compound & case & method & remark & ΔE$_{rxn}$ of passivation by atom exchange with molecular Cl$_2$ (< 0 if exothermic, mid-gap Fermi level in 4H-SiC) [eV] & passivation energy E$_{pass}$ (HCl in, 1/2 H$_2$ out, negative = exothermic) at midgap Fermi level of 4H-SiC [eV] \\
\hline
regular C-C bond with an additional Cl near the polar 4H-SiC/SiO$_2$ interface (model 4) & d = 1.1 Å into 4H-SiC, interface 1: SiO$_2$/Si-face 4H-SiC(0001) & HISS & one site in one model; the passivant doesn't stay bonded at the defect; its depth differs with its charge; not checked against measurements & 1.13 & 2.15 \\